Q: What does DFT (r2SCAN) give for an O atom (bonded to 4 In and 1 Zn; to 3 In and 1 Zn without the defect; 3.74 Å from the defect) at an O vacancy (charge +2; the missing O was bonded to 3 In; nearest metals In at 2.4 Å, In at 2.5 Å, Zn at 2.8 Å, In at 3.2 Å and In at 3.4 Å) in a-InZnO (In:Zn = 2:1) (remark: not checked against measurements; a learned potential made the glass; without the cell's charged background, about 0.2 eV higher per unit of positive charge; with the core hole its sign may differ)?
A: The initial-state chemical shift of the O 1s binding energy from its mean in the defect-free film is 0.06 eV and the change in the atom's initial-state O 1s binding energy on introducing the defect is 0.17 eV.

Task: estimate the HISS result for an O vacancy near the interface of orthorhombic HfO2(100) on amorphous SiO2 (0.3 Å into the orthorhombic HfO2 from interface 2, at a site bonded to 2 Hf + 1 Si) (remark: one site in one model; shallow levels aren't counted; the defect moves or rebonds away from this site).
Answer: most stable charge state for E$_F$ at the valence band maximum of orthorhombic HfO$_2$ 2 e and q$_{stable}$ at E$_F$ = E$_{CBM}$ of orthorhombic HfO$_2$ -2 e

Task: estimate the RPBE on r²SCAN geometries result for Si-site Cr ($\mathrm{Cr_{Si}}$) in orthorhombic NiSi (nickel silicide) in Pnma, no. 62 (chemical potentials bounded by the elemental phases or spontaneous vacancy formation, competing compounds not considered) (remark: not checked against measurements).
Answer: solution energy of Cr under Ni-rich conditions, relative to bulk Cr 0.83 eV and solution energy of Cr under Si-rich conditions, relative to bulk Cr 1.76 eV

Task: estimate the DFT (r2SCAN) result for the Fe interstitial ($\mathrm{Fe_{i}}$) in GaN (gallium nitride) (μ$_{tot}$(q = +3) = 5 μB, μ$_{tot}$(q = +2) = 4 μB) (remark: one charge would lose its carrier to a band).
Answer: ΔQ (+3/+2) 2.39 amu^½ Å and largest atomic displacement between the +3 and +2 charge states 0.24 Å

Task: estimate the optB88-vdW//rev-vdW-DF2 result for the decomposition of surface-bound MoO$_2$F$_2$ to surface-bound MoOF$_2$ and O on Mo(110) with 14.3 coadsorbed Zn atoms per nm² (supercell area of 1.12 nm²) (remark: the same calculation in rev-vdW-DF2 missed its lab check on clean surfaces' barriers; the barrier may be too high, as the path starts above the reactants' lowest state).
Answer: barrier height from the adsorbed reactant to the transition state 1.44 eV and transition-state energy referenced to the vapor-phase reactant 0.20 eV

Q: What does r²SCAN + transition-state theory with a kT/h prefactor give for an O vacancy near the interface of Al2O3 on 4H-SiC(0001) (5.4 Å into the amorphous Al2O3 from interface 1, the Si face, (0001), of 4H-SiC against Al2O3, total charge +1, reaction: H in the O vacancy → the vacancy + H on a nearby anion) (remark: one path at one site in one model; the products have a lower arrangement; not checked against measurements)?
A: The log10 of the ZPE-corrected reverse rate constant in s⁻¹ at 125 °C is -0.5 and the log10 of the ZPE-corrected reverse rate constant in s⁻¹ at 400 °C is 5.2.

Task: estimate the hybrid DFT (HSE06) result for Ge on Zr's site next to Nb on Zr's site in monoclinic ZrO2 in P21/c (charge -2, spin 1/2, about C1 symmetry, nucleus: Zr with 7 O at 2.05 to 2.28 Å, 3.42 Å from the atom with the most spin) (remark: hardly checked against measurements for such a metal; the isotropic part is numerically unsure by about 3 MHz; the isotropic part lacks core polarization).
Answer: ⁹¹Zr isotropic hyperfine coupling constant -11.1 MHz

Task: estimate the DD-PBE0 on HSE06 geometries result for Y-site Ca adjacent to Y-site Zr ($\mathrm{Ca_{Y}}$–$\mathrm{Zr_{Y}}$) in cubic Y$_2$O$_3$ in Ia$\bar{3}$, no. 206 (charge -1, spin 1/2, on the Y site with 6 O at a mean 2.28 Å and the Y site with 6 O at a mean 2.28 Å, about C1 symmetry, nucleus: Y with 6 O at 2.27 to 2.33 Å, 3.82 Å from the atom with the most spin).
Answer: net spin within the atom's Voronoi cell 0.100 electrons

Q: What does PBEsol (partly with r²SCAN force constants) + T-matrix and Boltzmann transport give for Rh on Si's site in zinc-blende GeSi in F-43m (ordered model, neutral, 1 unpaired electron) (remark: the same calculation in r2SCAN missed its lab check; leaves out scattering by the defect's spin or reorientation; rough, as its electronic state depends on the k-points; the real, disordered material conducts heat much less well)?
A: The lattice heat conductivity for 1 × 10¹⁷ defects per cubic centimetre at 300 K is 107 W/mK, the lattice thermal conductivity κ$_L$ (300 K, 1e18 defects/cm³) is 94.5 W/mK, the phonon thermal conductivity at 300 K and a defect density of 1 × 10¹⁹ cm⁻³ is 62.6 W/mK and the κ$_{ph}$ (T = 300 K, N$_{def}$ = 1 × 10²⁰ cm⁻³) is 27.5 W/mK.

Q: What does r²SCAN-D4 on a saddle from the learned potential OrbMol-v2 give for the gas-phase oxidative addition WCp2 + HF → WHCp2F (remark: not checked against measurements; DFT didn't confirm this saddle; strong spin-orbit coupling is left out)?
A: The singlet TS electronic energy with respect to the isolated reactants is 20.5 kJ mol⁻¹.

Task: estimate the RPBE result for the Re–vacancy pair ($\mathrm{Re_{Ta}}$–$\mathrm{V_{Ta}}$) in body-centered cubic Ta (at the global minimum of its migration energy profile) (remark: the same calculation in PBEsol missed its lab check).
Answer: relaxation volume -12.5 Å3

Q: What does HSE06-D3//r²SCAN+rVV10 give for Si2Cl6 adsorbed on a free monolayer of WSe2 (coverage 0.66 per nm², intact) (remark: not checked against measurements)?
A: The adsorbate binding energy E$_b$ (more negative = stronger binding) is -0.88 eV.

Task: estimate the transition-state theory on r²SCAN+rVV10 result for the reaction (O)2Sn(NMe2)2* + H2O → (O)2Sn(NMe2)(OH)* + HNMe2 (co-reactant's ligand exchange; following O-H* + Sn(NMe2)4 → O-Sn(NMe2)3* + HNMe2 and then O-H* + O-Sn(NMe2)3* → (O)2Sn(NMe2)2* + HNMe2; the grafted Sn is bonded to two O of the surface) on OH-terminated amorphous SiO$_2$ (4.1 OH nm⁻²) (cell area 1.45 nm²) (remark: this method missed its lab check on barriers; one patch of a glass that a learned potential made; the products lie above the transition state).
Answer: decadic logarithm of the rate of passage over the barrier (s⁻¹ per empty site) starting from gas at 1 Torr and 300 °C 4.9, decadic logarithm of the rate of passage over the barrier (s⁻¹ per empty site) starting from gas at 1 Torr and 400 °C 4.4, decadic logarithm of the unimolecular rate constant (s⁻¹) for reaction of the adsorbed complex at 100 °C 8.2, decadic logarithm of the unimolecular rate constant (s⁻¹) for reaction of the adsorbed complex at 200 °C 9.1, decadic logarithm of the unimolecular rate constant (s⁻¹) for reaction of the adsorbed complex at 300 °C 9.7 and decadic logarithm of the unimolecular rate constant (s⁻¹) for reaction of the adsorbed complex at 400 °C 10.2

Q: What does TASK on r²SCAN+rVV10 geometries give for 2H-MoS$_2$ (space group P63/mmc) with Ta replacing 3.12% of the Mo atoms (5.8×10²⁰ cm⁻³) (layered bulk crystal, periodic neutral dopants, pristine r2SCAN+rVV10 cell, no SOC) (remark: not checked against measurements)?
A: The valence band maximum relative to the Fermi level in the undoped crystal with the same hole density and a uniform neutralising background is 0.334 eV.

Task: estimate the ωB97M-V/SMD//B3LYP-D4 result for the aqueous cleavage of the Ge-Ge bond of GeH3-GeH3 (a cluster model of germanium) by F⁻ with NH4⁺ (with 3 extra waters treated explicitly, 1 mol L⁻¹ preassembled etchant, direct pathway involving no adduct) (remark: this method missed its lab check; ωB97M-V's barriers for Ge and SiGe are far above those from measured etch rates).
Answer: gas-phase electronic component of the free-energy barrier at 25 °C 118.9 kJ mol⁻¹, continuum solvation contribution to the Gibbs energy of activation at 25 °C -7.8 kJ mol⁻¹, ΔZPVE term in ΔG‡ (25 °C) -7.9 kJ mol⁻¹, thermal enthalpy contribution to the Gibbs free energy of activation at 25 °C 1.3 kJ mol⁻¹ and entropy term (-TΔS) of the free energy barrier at 25 °C 45.6 kJ mol⁻¹

Task: estimate the ωB97X-D3(BJ) result for the gas-phase abstraction Sc(Me-amd)3 + CH3 → Sc(CH3NC(CH2)NCH3)(Me-amd)2 + CH4 (Me-amd: N,N'-dimethylacetamidinate).
Answer: doublet TS entropy relative to isolated reactants (T = 298 K, p = 1 bar) -146.4 J/(mol K) and ΔZPVE from the separated reactants to the doublet TS -0.8 kJ mol⁻¹

Task: estimate the DFT (r2SCAN) result for an In atom (with a share of the trapped electrons; neighbours O at 2.23, 2.24, 2.28, 2.36 and 2.45 Å; nearest metal Zn at 2.61 Å; 3.31 Å from the defect) at interstitial H (charge -1; as a hydroxyl; nearest metals Ga at 2.3 Å, Ga at 2.5 Å, Ga at 2.5 Å, Ga at 2.9 Å and In at 3.3 Å) in amorphous In-Ga-Zn-O (In:Ga:Zn = 1:4:1) (remark: not checked against measurements; a learned potential made the glass; metals trap two of the electrons, and in HSE06 such forms are almost never as stable as charge +1; includes a lasting rearrangement of the glass; without the cell's charged background, about 0.2 eV higher per unit of positive charge; with the core hole its sign may differ).
Answer: initial-state chemical shift of the In 1s binding energy from its mean in the defect-free film -0.25 eV and change in the atom's initial-state In 1s binding energy on introducing the defect 0.20 eV

Task: estimate the DFT (r2SCAN) result for F_i at the core of the undissociated screw dislocation in cubic SiC in F$\bar{4}$3m, no. 216 (Burgers vector 1/2⟨110⟩, line along ⟨110⟩, core structure: glide set, reconstructed with a double period, one defect per 12.3 Å of line).
Answer: shortest interatomic distance to F at the core in charge state +1 1.79 Å, q_Löwdin(F) at the dislocation core, defect charge q = +1 -0.41 e, distance from the dislocation core center to the most stable site, q = +1 0.3 Å and ΔV/V (Voronoi) of its most favorable site in the clean core (q = +1) 4.0 %

Q: What does hybrid DFT (HSE06) give for Ga-site Ge adjacent to Ga-site Ti ($\mathrm{Ge_{Ga}}$–$\mathrm{Ti_{Ga}}$) in monoclinic Ga$_2$O$_3$ (charge +1, spin 1/2, on the Ga site with 4 O at a mean 1.84 Å and the Ga site with 6 O at a mean 2.00 Å, about C1 symmetry, nucleus: Ti with 6 O at 1.96 to 2.13 Å, part of the defect and with the most spin) (remark: transition-metal guests' couplings missed their lab check; much of the isotropic part may be the PAW potential's error; the orbital term is left out, and may be large)?
A: The ⁴⁷Ti isotropic hyperfine coupling constant is 43.3 MHz.

Q: What does B3LYP-D4/C-PCM with 12 explicit outer waters give for aqueous [La(C2H5O7P2)(H2O)5] (dodecahedral, singlet, ligand bound by 3 phosphoryl O, protonated at alcohol O and phosphoryl O; ligand, in any protonation state: 1-hydroxyethane-1,1-diphosphonate)?
A: The mean lanthanum–phosphoryl oxygen bond length is 2.584 Å, the d$_{avg}$(La–OH₂) is 2.652 Å, the number of hydrogen bonds donated to outer-sphere water molecules is 9 and the n$_{HB}$ accepted from outer-shell waters is 9.

Q: What does PBEsol on r²SCAN geometries give for interstitial Pd in amorphous W$_{36}$Si$_{14}$N$_{50}$ (largest-void insertion with ionic relaxation, mean of the per-site values) (remark: the same calculation in r2SCAN missed its lab check; a learned potential made the glass; single hops understate the barrier to diffusion)?
A: The migration barrier of the lowest-energy single hop, relative to its starting site is 0.94 eV.

Q: What does HSE06 on r²SCAN geometries give for an In atom (neighbours O at 2.09, 2.20, 2.24, 2.27 and 2.31 Å; nearest metal Zn at 2.96 Å; 1.83 Å from the defect) at an O vacancy with one H 2.1 Å away (charge 0; as H on metal; the missing O was bonded to 2 In, 1 Ga and 1 Zn; the metals nearest to the vacant site are In at 1.7 Å, In at 1.8 Å, Ga at 2.5 Å, Zn at 2.6 Å and Zn at 3.2 Å) in amorphous In-Ga-Zn-O (In:Ga:Zn = 2:1:3) (remark: not checked against measurements; a learned potential made the glass; this method's Ga and In couplings were 30 to 70% too small in two measured radicals; the isotropic part lacks core polarization; this form is never the stable one in HSE06)?
A: The a$_{iso}$(¹¹⁵In) is 1534 MHz, the ¹¹⁵In HFCC (smallest-magnitude principal component) is 1466 MHz, the principal ¹¹⁵In hyperfine coupling constant of intermediate magnitude is 1470 MHz and the A$_{max}$(¹¹⁵In) (hyperfine principal value of largest magnitude) is 1666 MHz.

Q: What does r²SCAN+rVV10 give for the reaction Si-O + H2S → Si-SH + H-O of one molecule with one Si-O bond in amorphous La2Si2O7 (at one 1.61 Å bond picked for a low transition state, with the attacked Si bonded to 4 O, and the leaving O to 1 Si and 2 La at angles of 99° and 109° to the bond) (remark: barely checked against measurements; a learned potential made the glass; other bonds change too; probably about 0.2 eV too low, to judge by coupled cluster on molecules; the search is unsure in glasses with a metal; the attacked bond doesn't fully break)?
A: The TS energy (relative to the isolated molecule and bare glass) is 1.55 eV.

Task: estimate the DFT (r2SCAN) result for an O atom (bonded to 3 In; 2.70 Å from the defect) at an O vacancy (charge +2; the missing O was bonded to 3 In; nearest metals In at 2.3 Å, In at 2.4 Å, In at 2.4 Å, In at 3.2 Å and In at 3.5 Å) in amorphous In-Zn oxide (In:Zn = 5:1) (remark: not checked against measurements; a learned potential made the glass; without the cell's charged background, about 0.2 eV higher per unit of positive charge; with the core hole its sign may differ).
Answer: initial-state chemical shift of the O 1s binding energy from its mean in the defect-free film 0.12 eV and change in the atom's initial-state O 1s binding energy on introducing the defect 0.49 eV